Calculated properties

formula; symmetry; system; theory; remark; result
beta-Sr2SiO4; P21/c; Rh substituting for Sr (17-fold site), 1 in 8; BLYP; -; "total magnetization of the cell 3 Bohr magnetons; maximum atom-resolved spin moment 2.226 Bohr magnetons"
triclinic BaLaZnNbO6; #1; F replacing O (F_O) (site 3 of 6), 1 in 24; SOGGA; -; "total magnetization of the cell 1 Bohr magnetons; maximum atom-resolved spin moment 0.578 Bohr magnetons"
trigonal ZrNb2MoS8; #156; Ta replacing Nb (Ta_Nb) (site 1 of 2), 1 in 6; hybrid DFT (HSE06); doubtful; total magnetization of the cell 5.485 Bohr magnetons
orthorhombic ordered In0.25Ga0.25Al0.5P; #17; Zn replacing Ga (Zn_Ga), 1 in 4; GAM; doubtful; "total magnetization of the cell 0.263 Bohr magnetons; maximum atom-resolved spin moment 0.031 Bohr magnetons"
Cd2HgZn3S6; P3m1; Sb substituting for S (next to 1 Hg and 3 Zn), 1 in 18; N12; doubtful: the moment doesn't fit the electron count, so bands are partly filled on this k-mesh; "total magnetization of the cell 0.556 Bohr magnetons; maximum atom-resolved spin moment 0.108 Bohr magnetons"
trigonal ZrSn2Se6; #164; Sb replacing Se (Sb_Se) (site 3 of 3), 1 in 24; rev-vdW-DF2; doubtful; "total magnetization of the cell 0.332 Bohr magnetons; maximum atom-resolved spin moment 0.064 Bohr magnetons"
tetragonal K5AuI4; #139; neutral K vacancy (V_K) (next to 6 I), 30-atom cell; DFT-PBEsol; -; "total magnetization of the cell 1 Bohr magnetons; maximum atom-resolved spin moment 0.274 Bohr magnetons"
ilmenite-type LiNbO3; R-3; In substituting for Nb, 1 in 8; DFT (LDA); -; "total magnetization of the cell 2 Bohr magnetons; maximum atom-resolved spin moment 0.286 Bohr magnetons"
wurtzite-stannite Cu2ZnSiSe4; -; Bi replacing Se (Bi_Se) (site 3 of 3), 1 in 16; DFT-PBEsol; doubtful: the moment doesn't fit the electron count, so bands are partly filled on this k-mesh; "total magnetization of the cell 0.871 Bohr magnetons; maximum atom-resolved spin moment 0.133 Bohr magnetons"
cubic IrAsTe; #198; O replacing As (O_As), 1 in 8; TASK; doubtful: the moment doesn't fit the electron count, so bands are partly filled on this k-mesh; "total magnetization of the cell 0.853 Bohr magnetons; maximum atom-resolved spin moment 0.217 Bohr magnetons"
La2PbSnO6; R3; N substituting for O (3-fold site), 1 in 24; r²SCAN+rVV10; -; "total magnetization of the cell 1 Bohr magnetons; maximum atom-resolved spin moment 0.287 Bohr magnetons"
orthorhombic ScZnCrO4; #74; neutral Sc antisite on the Zn site (Sc_Zn), 28-atom cell; r²SCAN+rVV10; doubtful; "total magnetization of the cell 0.003 Bohr magnetons; maximum atom-resolved spin moment 2.786 Bohr magnetons"
zircon-type ScAsO4; -; Si replacing As (Si_As), 16.7% Si; DFT (LDA); -; "total magnetization of the cell 0.997 Bohr magnetons; maximum atom-resolved spin moment 0.155 Bohr magnetons"
kesterite Cu2ZnGeTe4; -; Ta replacing Cu (Ta_Cu) (site 2 of 2), 1 in 8; DFT (r2SCAN); doubtful: the moment doesn't fit the electron count, so bands are partly filled on this k-mesh; "total magnetization of the cell 0.666 Bohr magnetons; maximum atom-resolved spin moment 0.406 Bohr magnetons"
2H delafossite CuAlO2; -; Ta replacing Cu (Ta_Cu), 25% Ta; DFT-PBEsol; doubtful; total magnetization of the cell 0.380 Bohr magnetons
tetragonal ordered Zr0.75Ti0.25O2; #121; neutral Zr vacancy (V_Zr) (8-fold site), 24-atom cell; DFT (r2SCAN); -; "total magnetization of the cell 4 Bohr magnetons; maximum atom-resolved spin moment 0.637 Bohr magnetons"
Ti2GeO6; P42/mnm; Bi substituting for Ti, 1 in 8; DFT-PBEsol; doubtful; "total magnetization of the cell 0.333 Bohr magnetons; maximum atom-resolved spin moment 0.059 Bohr magnetons"
trigonal WMo2VTe8; #156; neutral Te vacancy (Vac_Te) (site 6 of 8), 36-atom cell; GAM; -; "total magnetization of the cell 5.001 Bohr magnetons; maximum atom-resolved spin moment 1.883 Bohr magnetons"
Cs3CdH5; I4/mcm; neutral H vacancy (6-fold site), 36-atom cell; MVS; -; "total magnetization of the cell 1.023 Bohr magnetons; maximum atom-resolved spin moment 0.021 Bohr magnetons"
cubic Cs2NaYCl6; #225; neutral Cs vacancy (V_Cs), 30-atom cell; DFT (LDA); doubtful; "total magnetization of the cell 0.000 Bohr magnetons; maximum atom-resolved spin moment 0.000 Bohr magnetons"
monoclinic Ga4Al2N5P; #8; neutral N vacancy (V_N) (site 3 of 5), 36-atom cell; AM05; doubtful; "total magnetization of the cell 0.406 Bohr magnetons; maximum atom-resolved spin moment 0.038 Bohr magnetons"
delafossite AgInO2; R-3m; Bi substituting for Ag, 1 in 7; DFT (r2SCAN); -; total magnetization of the cell 1.926 Bohr magnetons
hexagonal LiO; P63/mmc; Hf substituting for Li (site 2 of 2), 1 in 16; DFT-PBEsol; -; "total magnetization of the cell 3.001 Bohr magnetons; maximum atom-resolved spin moment 0.344 Bohr magnetons"
trigonal AgTlSnF6; #149; neutral Li interstitial (Li_i), 27-atom cell; SCAN; -; "total magnetization of the cell 1 Bohr magnetons; maximum atom-resolved spin moment 0.190 Bohr magnetons"
monoclinic InSc3O6; #8; Zn replacing Sc (Zn_Sc) (site 1 of 3), 11.1% Zn; DFT-PBEsol; -; "total magnetization of the cell 1 Bohr magnetons; maximum atom-resolved spin moment 0.173 Bohr magnetons"
rhombohedral TiSiC2; #160; vanadium replacing Ti (site 2 of 2), 1 in 8; optB86b-vdW; doubtful; "total magnetization of the cell 0.283 Bohr magnetons; maximum atom-resolved spin moment 0.046 Bohr magnetons"
trigonal Ba3CaFe2O9; #164; Ga replacing Fe (Ga_Fe), 1 in 6; HLE17; -; "total magnetization of the cell 1 Bohr magnetons; maximum atom-resolved spin moment 2.635 Bohr magnetons"
cubic Mg2FeH6; #225; neutral Fe vacancy (V_Fe), 36-atom cell; DFT (r2SCAN); -; "total magnetization of the cell 2 Bohr magnetons; maximum atom-resolved spin moment 0.132 Bohr magnetons"
triclinic BaAg2SiSTe3; #1; Bi replacing Te (Bi_Te) (site 3 of 3), 16.7% Bi; rSCAN; -; "total magnetization of the cell 0.926 Bohr magnetons; maximum atom-resolved spin moment 0.194 Bohr magnetons"
cubic ZnSe; -; Ir replacing Zn (Ir_Zn), 1 in 16; DFT (r2SCAN); -; "total magnetization of the cell 3 Bohr magnetons; maximum atom-resolved spin moment 1.600 Bohr magnetons"
cinnabar-type CdTe; -; Mo replacing Cd (Mo_Cd), 1 in 12; DFT-PBEsol; doubtful: the moment doesn't fit the electron count, so bands are partly filled on this k-mesh; "total magnetization of the cell 2.11 Bohr magnetons; maximum atom-resolved spin moment 1.608 Bohr magnetons"
rhombohedral NaRhSe2; #166; Cr replacing Rh (Cr_Rh), 1 in 7; DFT (r2SCAN); -; "total magnetization of the cell 3 Bohr magnetons; maximum atom-resolved spin moment 3.110 Bohr magnetons"